{"compound": "amorphous SiO2 with 4.1 OH per nm²", "system": "etch step (*O)2SiF2 + HF(g) + NH3(g) → (*O)SiF3 + *OH + NH3(g) (HF breaking the Si-O back bond, with NH3 as the proton's relay; once the site has reacted with 1 HF), at a site where one Si atom starts bonded to F at 1.57, F at 1.57, O at 1.61, O at 1.61 Å, 1.45 nm² cell", "method": "rev-vdW-DF2//r2SCAN+rVV10", "remark": "not checked against measurements; a better way to the gas may need less; one patch of a glass that a learned potential made; one site of one small amorphous model; the surface is metastable, as it has a lower form", "desorption energy of the gaseous product [eV]": 0.73}